Simulation summary

compound  symmetry  case  method  remark  result
gas-phase dissociation Si(NMe2)4 → Si(NMe2)3 + NMe2  -  -  PBE0-D3(BJ)//ωB97X-D3(BJ)  not checked against measurements  bond dissociation energy at 0 K 3.98 eV
amorphous In-Ga-Zn oxide (In:Ga:Zn = 5:1:6)  -  O atom (bonded to 2 In and 1 Zn; 1.82 Å from the defect) at interstitial H (charge -1; as a hydroxyl; nearest metals In at 2.6 Å, Zn at 2.6 Å, In at 2.7 Å, Zn at 2.7 Å and In at 2.8 Å)  LAK on r2SCAN geometries  such values missed their lab check; a learned potential made the glass; the structure isn't a minimum in HSE06; it may ionize in a larger cell; metals trap two of the electrons, and in HSE06 such forms are almost never as stable as charge +1; the sign means little, as η is near 1  C_Q (e²qQ/h) of ¹⁷O 2.93 MHz
SiBr2I2(ads) → SiBrI2(ads) + Br(ads) on Si-terminated tetragonal MoSi2(112)  -  -  optB88-vdW//rev-vdW-DF2  the same calculation in rev-vdW-DF2 missed its lab check; an adsorbate has partly split; the barrier may be far too high, as the path may not begin at the reactant's lowest pose; the saddle is mainly another motion than the bond's breaking  E_a from the adsorbed reactant 1.35 eV
amorphous In-Ga-Zn oxide (In:Ga:Zn = 4:2:3)  -  O atom (bonded to 1 In, 1 Ga and 1 Zn; 2.89 Å from the defect) at interstitial H (charge +1; as a hydroxyl; nearest metals Zn at 2.3 Å, Zn at 2.4 Å, Zn at 2.8 Å, In at 2.9 Å and Zn at 2.9 Å)  HSE06 on r2SCAN geometries  such values missed their lab check; a learned potential made the glass; the sign means little, as η is near 1  C_Q (e²qQ/h) of ¹⁷O 3.41 MHz
decomposition SiF2I2* → SiF2I* + I* over Ni-terminated δ-Ni2Si(100), indexed with b < a < c  -  -  optB88-vdW//rev-vdW-DF2  not checked against measurements; a bond is so stretched that an adsorbate may be little more than its pieces  reaction energy for separately adsorbed reactants and products -1.85 eV
amorphous Si2N2O substrate exposing 1.7 NH2, 3.4 OH and 3.4 NH sites per square nanometer  -  reaction O-H* + HfCl4 → O-HfCl3* + HCl, 1.18 nm² cell  rev-vdW-DF2//r2SCAN+rVV10  r2SCAN+rVV10 missed its lab check on barriers; its edge-sharing tetrahedra may be unusually reactive; one patch of a glass that a learned potential made; the saddle may be that of another motion; the slab has a lower form  energy of the transition state with respect to the separated reactants -0.74 eV
RuAl  Pm-3m  Mo migration by the vacancy mechanism, on Al's site, paired with a vacancy of Al, rich limits set by the pure elements or spontaneous vacancies, ignoring other compounds  RPBE on r2SCAN geometries  the same calculation in r2SCAN missed its lab check; the vacancy wasn't relaxed in its final electronic state; diffusion in real samples may be far faster  Ru-rich activation energy for diffusion via equilibrium vacancies 5.97 eV; Al-rich activation energy for diffusion via equilibrium vacancies 7.24 eV
hydroxylated monoclinic ZrO2(-111), with 4.5 bridging OH per nm²  -  surface Zr atom (bonded to 6 O, and to N of the adsorbate; 1.3 Å below the adsorbate-free surface's top heavy atom) beside intact adsorbed SiMe2(NMe2)2, coverage 0.75 per nm²  r2SCAN+rVV10  a bond of the surface opens  shortest Zr-O bond distance 2.04 Å; largest bonded Zr–O distance 2.24 Å; d(Zr–N_ads) 2.57 Å
an O vacancy near the interface of orthorhombic Hf0.5Zr0.5O2(100) on amorphous SiO2  -  0.6 Å into the amorphous SiO2 from interface 1, total charge +1, reaction: H in the O vacancy → the vacancy + H on a nearby anion  hybrid DFT (HSE06)  one path at one site in one model; not checked against measurements  forward reaction barrier 2.30 eV; activation energy of the reverse reaction 0.41 eV; ΔE = E_final − E_initial 1.89 eV
amorphous Si3N4 surface with 4.3 NH2 nm⁻² and 4.3 NH nm⁻²  -  reaction [C2H3O2]* + Hf(NO3)4 → NO3* + [C2H3O2]Hf(NO3)3 at a full inhibitor layer of acetic acid (bound by AcOH + NH2* → C2H3O2* + NH3; 4.3 per nm²), less one molecule per cell,, 1.16 nm² cell  HSE06-D3(BJ)//r2SCAN+rVV10  not checked against measurements; its edge-sharing tetrahedra may be unusually reactive; one patch of a glass that a learned potential made; the slab has a lower form  energy change of reaction from isolated reactants to adsorbed products -0.63 eV; ΔE, separated reactants → separated products 0.08 eV
pair of neutral Ar and Ti atoms in vacuum  -  lowest electronic state found, spin-unrestricted  scalar-relativistic LDA  unlike r2SCAN's  net number of unpaired spins at a separation of 1.1 Å 2; net number of unpaired spins at a separation of 1.8 Å 2; net number of unpaired spins at a separation of 2 Å 2
thermal ALD of RuSi on Ru/Si-terminated CsCl-type RuSi(110) from RuCp2, then SiH3N(CH3)2  -  doses: 10 Pa for 2 s then 100 Pa for 10 s, with 5 s purges  a mean-field microkinetic model on rev-vdW-DF2 (worse than guessing on published processes)  this model missed its lab check; growth from the precursor alone may be false; the model has no sink for the precursor's carbon, so any that stays limits growth; no growth of RuSi, with solid C favoured; that may be false, as this functional puts deposition too far uphill; not yet steady  net Ru atom uptake per ALD cycle at 300 °C 0.00 atoms/nm²; net Si atom uptake per ALD cycle at 300 °C 0.0063 atoms/nm²
tetragonal polymorph of Hf0.5Zr0.5O2 (P42/nmc) with germanium replacing 6.25% of the host cations  -  clamped to the polar phase's (111) plane at -3% biaxial strain, in its own lowest orientation, one quasi-random Hf15Zr15Ge2O64 cell  r2SCAN+rVV10  the tetragonal cell is distorted, and is tetragonal only on average  effective CN of Ge 4.0; d_mean(Ge), bond length 1.784 Å; effective CN of Hf 6.2; d_mean(Hf), bond length 2.112 Å; effective CN of Zr 6.6; d_mean(Zr), bond length 2.136 Å
gaseous CH2F  -  name: fluoromethyl radical  ωB97M-V//ωB97X-D3(BJ)  -  energy change of the cation on relaxation from the neutral geometry -0.54 eV
the gas-phase reaction GaEt3(NH2Me) → GaEt3 + MeNH2  -  -  ωB97M-V//PBE0-D3(BJ)  this method missed its lab check  bond dissociation enthalpy, ΔH_298 80.3 kJ/mol; reaction Gibbs energy, Δ_rG, at T = 298 K and p = 1 bar 31 kJ/mol; reaction Gibbs energy, Δ_rG, at T = 500 K and p = 1 bar -2 kJ/mol; reaction Gibbs energy, Δ_rG, at T = 700 K and p = 1 bar -35 kJ/mol
oxidation of the Si-Si bond in the SiGe cluster model SiH2(OH)-Si(SiH3)(GeH3)2 by aqueous H2O2  -  3 further explicit waters, etchant at 1 mol/L, multistep oxidation  ωB97M-V/C-PCM//B3LYP-D4  this method missed its lab check  G_rel of the reactant complex (RC) at 25 °C, with the infinitely separated reactants set to zero 29.5 kJ/mol; ΔG of the first intermediate (adduct) vs. separated reactants at 25 °C 86.4 kJ/mol; relative free energy at 25 °C of the adduct formed as the second intermediate, with the sum of the isolated reactants set to zero 41.5 kJ/mol; Gibbs energy of the third transition state relative to the separated reactants (Si-O forms, Si-Si breaks, O-O breaks and H transfer, 25 °C) 85.1 kJ/mol; relative free energy of the product complex (PC) at 25 °C, with the sum of the isolated reactants set to zero -478.7 kJ/mol
CH3CH(CH2)NCH on the Al/Co-terminated (110) surface of CoAl  -  -  RPBE//rev-vdW-DF2  the same calculation in rev-vdW-DF2 missed its lab check  formation energy w.r.t. CH4(g) + NH3(g) + H2(g) 4.80 eV
aqueous-phase attack of the HF2⁻ ion that cleaves the Si–N bond of Si(OH)3-NHSiF3 (a cluster representing silicon nitride)  -  3 further explicit waters, etchant at 1 mol/L, associative path  ωB97M-V/SMD//B3LYP-D4  this method missed its lab check  relative electronic energy of the pre-reactive complex (separated reactants set to zero) -64.0 kJ/mol; electronic energy of TS1 (Si–F bond formation and H transfer) relative to the separated reactants 8.3 kJ/mol; electronic energy of INT1 (adduct) relative to the isolated reactants -65.9 kJ/mol; second-step (2 H transfers) transition-state electronic energy relative to the reactants at infinite separation -54.3 kJ/mol; electronic energy of the adduct intermediate IM2 with respect to the separated reactants -66.3 kJ/mol; electronic energy of TS3 (2 H transfers) relative to the separated reactants -24.5 kJ/mol
reactant complex of the gas-phase abstraction Ir(MeCp)(chd) + CH3 → Ir(cyclo[CH2CHCHCHCHCH])(MeCp) + CH4  -  doublet; chd: 1,3-cyclohexadiene  PW6B95-D3(BJ)//ωB97X-D3(BJ)  not checked against measurements  ΔH_298 with respect to the isolated reactants -5.3 kJ/mol
gaseous MoH4  -  name: molybdenum tetrahydride  ωB97X-D3(BJ)  -  ZPE 0.676 eV; lowest harmonic vibrational wavenumber 545 1/cm; maximum harmonic wavenumber ν̃_max 1998 1/cm
In2O3 in the amorphous phase  -  O atom (bonded to 3 In at 2.10 to 2.13 Å), defect-free, quenched sample 1  LAK on r2SCAN geometries  such values missed their lab check; a learned potential made the glass  C_Q (e²qQ/h) of ¹⁷O 3.97 MHz
amorphous Si4O5N2  -  reaction Si-N + HF → Si-F + H-N of one molecule with one Si-N bond, at one 1.73 Å bond picked as typical, with the attacked Si bonded to 2 O and 2 N, and the leaving N to 3 Si at angles of 131° and 131° to the bond  r2SCAN+rVV10  a learned potential made the glass; the attacked bond doesn't fully break  reaction-energy zero-point correction ΔZPE (free gas and pristine glass as reference) 0.13 eV
Si-N scission by HF with H3O⁺ (aqueous, H-rich nitride or polysilazane cluster model SiH2(NH2)-NHSiH3)  -  3 further explicit waters, etchant at 1 mol/L, its parts already together, associative path  ωB97M-V/C-PCM//B3LYP-D4  this method missed its lab check; no saddle was found, so a constrained structure stands in for it  Gibbs free energy of the first transition state (Si-O bond formation) relative to the separated reactants at 25 °C -11.0 kJ/mol; relative Gibbs energy of transition state 5 (Si–N scission, 25 °C, separated reactants = 0) -76.7 kJ/mol
HfO2 on Si(001)  -  O vacancy (charge 0; 0.9 Å into the amorphous HfO2 from the interface; nearest its centre are Si at 1.4 Å, Hf at 1.9 Å and O at 2.5 Å) in a stack  PBEsol on HSE06 geometries  atoms' shifts narrowly missed their lab check; one small model of the interface  initial-state Si 2p binding energy shift due to the defect, for a single atom 3.7 Å from the defect centre -0.14 eV; initial-state O 1s binding energy shift due to the defect, for a single atom 3.9 Å from the defect centre -0.04 eV; initial-state Hf 4f binding energy shift due to the defect, for a single atom 3.9 Å from the defect centre 0.04 eV
normal-density amorphous SiO2 generated by bond switching  -  reaction Si-O + HF → Si-F + H-O of one molecule with one Si-O bond, at one 1.63 Å bond picked as typical, with the attacked Si bonded to 4 O, and the leaving O to 2 Si at an angle of 130° to the bond  PBE0-D3(BJ) on r2SCAN+rVV10 geometries  the same calculation in r2SCAN+rVV10 missed its lab check on reaction energies; the glass is a bond-switching model  overall reaction energy from the free gas molecule and guest-free glass to the product (negative if downhill) 0.01 eV
fluorinated α-Al2O3(0001), θ(F) = 10.2 nm⁻²  -  reaction Al* + 3 F* + 2 CO(g) → Al vacancy + AlF3(CO)2(g) at a top Al atom (originally bonded to 3 F and 3 O), in a rebuilt form of the surface, 1.37 nm² cell  rev-vdW-DF2//r2SCAN+rVV10  not checked against measurements; the starting site has a lower form; the surface has many rebuilt forms, and lower ones may exist  ΔE_rxn per atom removed (overall reaction) 3.04 eV
amorphous In-Zn-O with In:Zn = 1:3  -  Zn atom (neighbours O at 1.96, 1.99 and 2.01 Å; H at 1.78 Å; nearest metal Zn at 2.80 Å; 1.78 Å from the defect) at an O vacancy holding one H (charge +1; as H on metal; the missing O was bonded to 1 In and 3 Zn; nearest metals In at 1.9 Å, Zn at 2.0 Å, Zn at 2.0 Å, Zn at 2.3 Å and Zn at 3.4 Å)  DFT (r2SCAN)  such values missed their lab check; a learned potential made the glass; includes a lasting rearrangement of the glass  C_Q(⁶⁷Zn) 14.6 MHz; quadrupole asymmetry parameter η 0.26
gas-phase dissociative ionization e⁻ + SnMe2I2 → SnMeI2⁺ + CH3 + 2 e⁻  -  -  ωB97M-V//ωB97X-D3(BJ)  not checked against measurements  thermodynamic threshold energy at 0 K 10.10 eV
gaseous bis(hexafluoroacetylacetonato)palladium (Pd(hfac)2)  -  C atom (bonded to 3 F and C; one of 4 alike), isolated molecule  r2SCAN on r2SCAN+rVV10 geometries  -  C Bader charge (ground state) 1.90 e; q_Bader(C) with the core hole (hole charge included) 0.90 e
wurtzite-structure GaN  -  (0001) film at +3% biaxial strain, single domain  r2SCAN+rVV10  -  clamped-ion contribution to the piezoelectric constant e33 -0.76 C/m²; e33 (internal-strain contribution) 1.90 C/m²; clamped-ion component C33 of the elastic tensor 419 GPa
pseudomorphic Zr on single-layer WS2  -  1 monolayer  r2SCAN+rVV10  -  electronic work function (EWF) 4.10 eV; d_min(first layer–S_sub) 2.53 Å; Bader charge q per atom, first atomic layer 0.68 e; top-layer spin magnetic moment per atom (Hirshfeld, absolute value) 0.86 Bohr magnetons; d-band center (ε_d) of the topmost layer relative to E_F 1.21 eV
ZrNi2Si2  I4/mmm  -  hybrid DFT (HSE06)  not checked against measurements  spin-summed Fermi surface area 31.3 Å⁻²; average Fermi velocity 7.46 ×10⁵ m/s; Fermi-level DOS per atom 0.366 states/(eV atom)